Simulation summary

TaMoB [No. 63] / DFT (r2SCAN) / E_f: -0.6 eV per atom
Al2MoO6 [No. 136] / r2SCANh / E_f: -2.7 eV per atom
Th2Pd2Au [No. 127] / DFT (r2SCAN) / E_f: -0.8 eV per atom
Ru2Ir [No. 63] / r2SCAN+rVV10 / E_f: -0.1 eV per atom
CaHf2OsIr2 [No. 164] / DFT (r2SCAN) / E_f: -0.6 eV per atom
Li2Fe3SbO8 [P63mc] / r2SCAN+U / E_f: -1.9 eV per atom
Cd12Zn3SnS16 [No. 217], spin polarisation off / r2SCANh / E_f: -0.8 eV per atom
Sr3CaTi4O12 [Pm] / DFT (r2SCAN) / E_f: -3.4 eV per atom